Formula; Space group; System; Theory; Remark; Result
α-HgNa; -; at the r2SCAN equilibrium geometry, lattice constants ordered c < a < b; DFT (r2SCAN); -; "ballistic conductance per unit area across the (001) plane 0.472 ×10¹⁵ S/m²; ballistic conductance per unit area across the (100) plane 0.441 ×10¹⁵ S/m²; ballistic conductance per unit area across the (010) plane 0.275 ×10¹⁵ S/m²; ballistic conductance per unit area across the (110) plane 0.411 ×10¹⁵ S/m²; ballistic conductance per unit area across the (101) plane 0.487 ×10¹⁵ S/m²; ballistic conductance per unit area across the (011) plane 0.444 ×10¹⁵ S/m²"
tetragonal BMo2; I4/mcm; crystal structure from r2SCAN; hybrid DFT (HSE06); the lattice has imaginary phonons at 295 K in one or more functionals; "ballistic conductance per unit area across the (001) plane 0.958 ×10¹⁵ S/m²; ballistic conductance per unit area across the (100) plane 0.781 ×10¹⁵ S/m²; ballistic conductance per unit area across the (110) plane 0.816 ×10¹⁵ S/m²; ballistic conductance per unit area across the (101) plane 0.892 ×10¹⁵ S/m²; ballistic conductance per unit area across the (111) plane 0.879 ×10¹⁵ S/m²"
La2SnZn5; Cmcm; DFT-r2SCAN optimised structure, a_0 < c_0 < b_0; LAK; -; "ballistic conductance per unit area across the (001) plane 0.261 ×10¹⁵ S/m²; ballistic conductance per unit area across the (100) plane 0.349 ×10¹⁵ S/m²; ballistic conductance per unit area across the (010) plane 0.188 ×10¹⁵ S/m²; ballistic conductance per unit area across the (110) plane 0.341 ×10¹⁵ S/m²; ballistic conductance per unit area across the (101) plane 0.334 ×10¹⁵ S/m²; ballistic conductance per unit area across the (011) plane 0.248 ×10¹⁵ S/m²"
YMgPd; P-62m; r2SCAN structure; LAK; -; "ballistic conductance per unit area across the (0001) plane 0.587 ×10¹⁵ S/m²; ballistic conductance per unit area across the (10-10) plane 0.329 ×10¹⁵ S/m²; ballistic conductance per unit area across the (11-20) plane 0.327 ×10¹⁵ S/m²; ballistic conductance per unit area across the (10-11) plane 0.552 ×10¹⁵ S/m²"
NbIr; Pmma; -; LAK; "not checked against measurements; the lattice has imaginary phonons at 295 K in one or more functionals"; "ballistic conductance per unit area across the (111) plane 0.985 ×10¹⁵ S/m²; mean ballistic G/A, averaged over all planes 0.887 ×10¹⁵ S/m²"
Be5Sc; P6/mmm; crystal structure from r2SCAN; DFT (PBEsol); -; "ballistic conductance per unit area across the (0001) plane 0.580 ×10¹⁵ S/m²; ballistic conductance per unit area across the (10-10) plane 0.597 ×10¹⁵ S/m²; ballistic conductance per unit area across the (11-20) plane 0.621 ×10¹⁵ S/m²; ballistic conductance per unit area across the (10-11) plane 0.651 ×10¹⁵ S/m²"
BaAl2Si2; I4/mmm; r2SCAN structure; hybrid DFT (HSE06); -; "ballistic conductance per unit area across the (001) plane 0.152 ×10¹⁵ S/m²; ballistic conductance per unit area across the (100) plane 0.173 ×10¹⁵ S/m²; ballistic conductance per unit area across the (110) plane 0.177 ×10¹⁵ S/m²; ballistic conductance per unit area across the (101) plane 0.173 ×10¹⁵ S/m²; ballistic conductance per unit area across the (111) plane 0.177 ×10¹⁵ S/m²"
InNi2Sc2; P4/mbm; crystal structure from r2SCAN; r2SCAN+SOC; -; "ballistic conductance per unit area across the (001) plane 0.497 ×10¹⁵ S/m²; ballistic conductance per unit area across the (100) plane 0.303 ×10¹⁵ S/m²; ballistic conductance per unit area across the (110) plane 0.294 ×10¹⁵ S/m²; ballistic conductance per unit area across the (101) plane 0.502 ×10¹⁵ S/m²; ballistic conductance per unit area across the (111) plane 0.491 ×10¹⁵ S/m²"
rock-salt NbC; Fm-3m; r2SCAN structure; r2SCAN+SOC; -; "ballistic conductance per unit area across the (001) plane 0.920 ×10¹⁵ S/m²; ballistic conductance per unit area across the (110) plane 1.05 ×10¹⁵ S/m²; ballistic conductance per unit area across the (111) plane 1.11 ×10¹⁵ S/m²"
Ag2BiO3; Pnna; crystal structure from r²SCAN, cell edges a, b, c in order of increasing length; LAK; its Fermi surface is small, so slight doping could change this greatly; ballistic conductance per unit area across the (111) plane 0.0413 ×10¹⁵ S/m²
AsB2Ir5Mg2; P4/mbm; crystal structure from r2SCAN; DFT (r2SCAN); -; "ballistic conductance per unit area across the (001) plane 0.656 ×10¹⁵ S/m²; ballistic conductance per unit area across the (100) plane 0.293 ×10¹⁵ S/m²; ballistic conductance per unit area across the (110) plane 0.291 ×10¹⁵ S/m²; ballistic conductance per unit area across the (101) plane 0.630 ×10¹⁵ S/m²; ballistic conductance per unit area across the (111) plane 0.609 ×10¹⁵ S/m²"
AgAuCl6Cs2; Fm-3m; crystal structure from r2SCAN; DFT (PBEsol); without dispersion, so weakly bound layers or chains may lie too far apart; "ballistic conductance per unit area across the (001) plane 0.177 ×10¹⁵ S/m²; ballistic conductance per unit area across the (110) plane 0.204 ×10¹⁵ S/m²; ballistic conductance per unit area across the (111) plane 0.208 ×10¹⁵ S/m²"
As2CuLu; P4/nmm; crystal structure from r2SCAN; DFT (PBEsol); -; "ballistic conductance per unit area across the (001) plane 0.112 ×10¹⁵ S/m²; ballistic conductance per unit area across the (100) plane 0.526 ×10¹⁵ S/m²; ballistic conductance per unit area across the (110) plane 0.456 ×10¹⁵ S/m²; ballistic conductance per unit area across the (101) plane 0.492 ×10¹⁵ S/m²; ballistic conductance per unit area across the (111) plane 0.441 ×10¹⁵ S/m²"
cubic Al3Zr; -; -; r2SCAN+SOC; not checked against measurements; "ballistic conductance per unit area across the (001) plane 0.771 ×10¹⁵ S/m²; ballistic conductance per unit area across the (110) plane 0.768 ×10¹⁵ S/m²; ballistic conductance per unit area across the (111) plane 0.761 ×10¹⁵ S/m²; mean ballistic G/A, averaged over all planes 0.770 ×10¹⁵ S/m²"
A15 AsV3; -; crystal structure from r2SCAN; DFT (r2SCAN); -; "ballistic conductance per unit area across the (001) plane 0.301 ×10¹⁵ S/m²; ballistic conductance per unit area across the (110) plane 0.311 ×10¹⁵ S/m²; ballistic conductance per unit area across the (111) plane 0.318 ×10¹⁵ S/m²"
La2Al3Ge4; Cmce; r2SCAN structure, axes a < c < b; hybrid DFT (HSE06); -; ballistic conductance per unit area across the (111) plane 0.309 ×10¹⁵ S/m²
B6Ta5; Cmmm; DFT-r2SCAN optimised structure, a_0 < c_0 < b_0; DFT (PBEsol); -; "ballistic conductance per unit area across the (001) plane 0.573 ×10¹⁵ S/m²; ballistic conductance per unit area across the (100) plane 0.618 ×10¹⁵ S/m²; ballistic conductance per unit area across the (010) plane 0.565 ×10¹⁵ S/m²; ballistic conductance per unit area across the (110) plane 0.620 ×10¹⁵ S/m²; ballistic conductance per unit area across the (101) plane 0.580 ×10¹⁵ S/m²; ballistic conductance per unit area across the (011) plane 0.573 ×10¹⁵ S/m²"
Al2LaZn2; I4/mmm; crystal structure from r2SCAN; hybrid DFT (HSE06); -; "ballistic conductance per unit area across the (001) plane 0.350 ×10¹⁵ S/m²; ballistic conductance per unit area across the (100) plane 0.471 ×10¹⁵ S/m²; ballistic conductance per unit area across the (110) plane 0.438 ×10¹⁵ S/m²; ballistic conductance per unit area across the (101) plane 0.463 ×10¹⁵ S/m²; ballistic conductance per unit area across the (111) plane 0.435 ×10¹⁵ S/m²"
InIrLi2; F-43m; crystal structure from r2SCAN; r2SCAN+SOC; -; "ballistic conductance per unit area across the (001) plane 0.644 ×10¹⁵ S/m²; ballistic conductance per unit area across the (110) plane 0.625 ×10¹⁵ S/m²; ballistic conductance per unit area across the (111) plane 0.620 ×10¹⁵ S/m²"
NaPd3Si2; Imm2; at the r2SCAN equilibrium geometry, lattice constants ordered c < a < b; r2SCAN+SOC; -; ballistic conductance per unit area across the (111) plane 0.263 ×10¹⁵ S/m²
Ba2MgIr4Ge4; Cmcm; r2SCAN structure, axes b < a < c; DFT (r2SCAN); -; "ballistic conductance per unit area across the (001) plane 0.273 ×10¹⁵ S/m²; ballistic conductance per unit area across the (100) plane 0.262 ×10¹⁵ S/m²; ballistic conductance per unit area across the (010) plane 0.0824 ×10¹⁵ S/m²; ballistic conductance per unit area across the (110) plane 0.157 ×10¹⁵ S/m²; ballistic conductance per unit area across the (101) plane 0.271 ×10¹⁵ S/m²; ballistic conductance per unit area across the (011) plane 0.161 ×10¹⁵ S/m²"
BaCu; P63/mmc; crystal structure from r2SCAN; DFT (PBEsol); without dispersion, so weakly bound layers or chains may lie too far apart; "ballistic conductance per unit area across the (0001) plane 0.196 ×10¹⁵ S/m²; ballistic conductance per unit area across the (10-10) plane 0.229 ×10¹⁵ S/m²; ballistic conductance per unit area across the (11-20) plane 0.226 ×10¹⁵ S/m²; ballistic conductance per unit area across the (10-11) plane 0.235 ×10¹⁵ S/m²"
OsTaTe4; Pmn21; crystal structure from r²SCAN, cell edges a, b, c in order of increasing length; LAK; without dispersion, so weakly bound layers or chains may lie too far apart; ballistic conductance per unit area across the (111) plane 0.181 ×10¹⁵ S/m²
Cd3Lu; Cmcm; at the r2SCAN equilibrium geometry, lattice constants ordered c < a < b; r2SCAN+SOC; -; ballistic conductance per unit area across the (111) plane 0.529 ×10¹⁵ S/m²
PdTl2; I4/mcm; crystal structure from r2SCAN; LAK; -; "ballistic conductance per unit area across the (001) plane 0.453 ×10¹⁵ S/m²; ballistic conductance per unit area across the (100) plane 0.514 ×10¹⁵ S/m²; ballistic conductance per unit area across the (110) plane 0.496 ×10¹⁵ S/m²; ballistic conductance per unit area across the (101) plane 0.472 ×10¹⁵ S/m²; ballistic conductance per unit area across the (111) plane 0.496 ×10¹⁵ S/m²"
GeRh; Pnma; structure optimized with r2SCAN, axes chosen so that c > a > b; hybrid DFT (HSE06); -; ballistic conductance per unit area across the (111) plane 0.656 ×10¹⁵ S/m²
orthorhombic NiSiTi; Pnma; structure optimized with r2SCAN, axes chosen so that c > a > b; LAK; -; ballistic conductance per unit area across the (111) plane 0.0742 ×10¹⁵ S/m²
Au4In6K; P-6m2; crystal structure from r2SCAN; LAK; -; "ballistic conductance per unit area across the (0001) plane 0.481 ×10¹⁵ S/m²; ballistic conductance per unit area across the (10-10) plane 0.359 ×10¹⁵ S/m²; ballistic conductance per unit area across the (11-20) plane 0.365 ×10¹⁵ S/m²; ballistic conductance per unit area across the (10-11) plane 0.462 ×10¹⁵ S/m²"
Ca3Pb; Pm-3m; crystal structure from r2SCAN; LAK; "its Fermi surface is small, so slight doping could change this greatly; it has a gap, or nearly one, in some functional, so may be no metal; the lattice has imaginary phonons at 295 K in one or more functionals"; "ballistic conductance per unit area across the (001) plane 0.0164 ×10¹⁵ S/m²; ballistic conductance per unit area across the (110) plane 0.0172 ×10¹⁵ S/m²; ballistic conductance per unit area across the (111) plane 0.0174 ×10¹⁵ S/m²"
LaRu4Sb12; Im-3; crystal structure from r2SCAN; LAK; -; "ballistic conductance per unit area across the (001) plane 0.194 ×10¹⁵ S/m²; ballistic conductance per unit area across the (110) plane 0.196 ×10¹⁵ S/m²; ballistic conductance per unit area across the (111) plane 0.200 ×10¹⁵ S/m²"
BNi3; Pnma; at the r2SCAN equilibrium geometry, lattice constants ordered c < a < b; LAK; -; "ballistic conductance per unit area across the (001) plane 0.730 ×10¹⁵ S/m²; ballistic conductance per unit area across the (100) plane 0.542 ×10¹⁵ S/m²; ballistic conductance per unit area across the (010) plane 0.808 ×10¹⁵ S/m²; ballistic conductance per unit area across the (110) plane 0.664 ×10¹⁵ S/m²; ballistic conductance per unit area across the (101) plane 0.679 ×10¹⁵ S/m²; ballistic conductance per unit area across the (011) plane 0.775 ×10¹⁵ S/m²"
PtY2; Pnma; structure optimized with r2SCAN, axes chosen so that c > a > b; r2SCAN+SOC; -; "ballistic conductance per unit area across the (001) plane 0.261 ×10¹⁵ S/m²; ballistic conductance per unit area across the (100) plane 0.219 ×10¹⁵ S/m²; ballistic conductance per unit area across the (010) plane 0.393 ×10¹⁵ S/m²; ballistic conductance per unit area across the (110) plane 0.350 ×10¹⁵ S/m²; ballistic conductance per unit area across the (101) plane 0.240 ×10¹⁵ S/m²; ballistic conductance per unit area across the (011) plane 0.373 ×10¹⁵ S/m²"